{"formula": "Ni3Al5", "sg": "P4/mmm", "xc": "PET-MAD-S 1.6 (machine-learned potential)", "cell volume per atom [Å³ per atom]": 12.8}
{"formula": "RbZn2AsS", "sg": "I-4m2", "xc": "DFT (PBE)", "cell volume per atom [Å³ per atom]": 27.8}
{"formula": "SbAl2P3", "sg": "P3m1", "xc": "r2SCAN meta-GGA", "cell volume per atom [Å³ per atom]": 23.7}
{"formula": "Ba2TaSnO6", "sg": "P4/mmm", "case": "+3.6% biaxial strain in the (001) plane", "xc": "SevenNet-l3i5 (machine-learned potential)", "cell volume per atom [Å³ per atom]": 15.6}
{"formula": "HfVNb2N4", "sg": "P2/m", "case": "+0.8% biaxial strain in the (100) plane", "xc": "DFT-LDA", "cell volume per atom [Å³ per atom]": 10.2}
{"formula": "Pb3HfTi2O9", "sg": "Cmmm", "xc": "MACE-MPA-0 (machine-learned potential)", "cell volume per atom [Å³ per atom]": 13.2}
{"formula": "Hf2NbCr2N5", "sg": "R3m", "case": "-2% biaxial strain in the (0001) plane", "xc": "DFT-LDA", "cell volume per atom [Å³ per atom]": 9.6}
{"formula": "ordered SnSe0.25Te0.75", "sg": "P4/mmm", "xc": "PET-OMat-S (machine-learned potential)", "cell volume per atom [Å³ per atom]": 31.7}
{"formula": "B2 W0.5Mo0.5", "case": "+1.5% biaxial strain in the (001) plane", "xc": "EAM (force field)", "cell volume per atom [Å³ per atom]": 16.2}
{"formula": "CuAlCl2Br2", "sg": "Cm", "xc": "DFT-LDA", "cell volume per atom [Å³ per atom]": 22.0}
{"formula": "ordered Mg0.5Zn0.5Ir2O4", "sg": "F-43m", "xc": "SevenNet-0+D3(BJ) (machine-learned potential)", "cell volume per atom [Å³ per atom]": 11.5}
{"formula": "ordered Rb1.5K0.5MnO3", "sg": "P63/mcm", "xc": "PBE+U", "cell volume per atom [Å³ per atom]": 15.2}
{"formula": "ordered PtNiGe0.5Si1.5", "sg": "Pm", "case": "-1% uniaxial strain along [100]", "xc": "PET-OMat-S (machine-learned potential)", "cell volume per atom [Å³ per atom]": 14.0}
{"formula": "Ba2TiMoO6", "sg": "Fm-3m", "xc": "CHGNet 0.3.0 (machine-learned potential)", "cell volume per atom [Å³ per atom]": 13.7}
{"formula": "WMoO6", "sg": "Pmn21", "case": "+2% biaxial strain in the (010) plane", "xc": "r2SCAN+rVV10", "cell volume per atom [Å³ per atom]": 12.4}
{"formula": "Na4Cr3Fe3O12", "sg": "F222", "xc": "PBE+U", "cell volume per atom [Å³ per atom]": 11.0}